First-principles data

hexagonal Ti$_8$C$_3$N (space group P6$_3$mc) by r²SCAN → energy of formation -0.89 eV per atom